| Formula | Symmetry | Method | Mean atomic volume [Å^3/atom] |
|---|---|---|---|
| Ba2Pt4CuGe3 | P-4m2 | PET-MAD-S 1.6 (machine-learned potential) | 20.5 |
| WMoSSe3 | C2/m | rev-vdW-DF2 | 19.9 |